Calculated properties

lanthanum lutetium aluminum oxide (LaLuAl2O6) in No. 123
functional: RPBE
remark: doubtful
orientationally averaged effective hole mass (harmonic average): 0.899 m₀

potassium thallium scandium bromide (K2TlScBr6) in No. 225
functional: GGA-PBEsol
orientationally averaged effective hole mass (harmonic average): 0.583 m₀